Simulation summary

crystal  case  method  remark  result
a-SiO2 (4.1 OH/nm²)  reaction [C4H10O2Si]H* + MoCl5 → [C4H10O2Si]MoCl4* + HCl at a full inhibitor layer of butyltrihydroxysilane (bound by Si(nBu)(OH)3 + H* → SiC4H11O2* + H2O; 2.8 per nm²), less one molecule per cell,, 1.45 nm² cell  r2SCAN+rVV10  an unconfirmed saddle; one patch of a glass that a learned potential made; the slab has a lower form  Bader charge on the reacting O atom in the transition state -1.33 e; Bader charge on the reacting H atom in the transition state 0.52 e; Bader charge on the reacting Mo atom in the transition state 2.20 e; Bader charge on the reacting Cl atom in the transition state -0.49 e
amorphous Al2O3 with 7.2 OH per nm²  reaction O-[C3H9Si]* + WCl5 → O-WCl4* + [C3H9Si]Cl at a full inhibitor layer of (dimethylamino)trimethylsilane (bound by SiMe3(NMe2) + H* → SiC3H9* + C2H7N; 2.7 per nm²), 1.11 nm² cell  r2SCAN+rVV10  one patch of a glass that a learned potential made; the slab has a lower form  Bader charge on the reacting O atom in the transition state -1.31 e; Bader charge on the reacting Si atom in the transition state 2.85 e; Bader charge on the reacting W atom in the transition state 2.41 e; Bader charge on the reacting Cl atom in the transition state -0.60 e
amorphous HfO2 with 6.7 OH per nm²  reaction [C4H11O3P]* + Ru(tmm)(CO)3 → [C4H11O3P]Ru(tmm)(CO)2* + CO (Ru(tmm)(CO)3 = tricarbonyl(trimethylenemethane)ruthenium) at a full inhibitor layer of butylphosphonic acid (bound by BuPO3H2 + OH* → PC4H10O3* + H2O; 3.3 per nm²), 1.19 nm² cell  r2SCAN+rVV10  one patch of a glass that a learned potential made  Bader charge on the reacting O atom in the transition state -1.47 e; Bader charge on the reacting Ru atom in the transition state 0.88 e; Bader charge on the reacting C atom in the transition state 1.16 e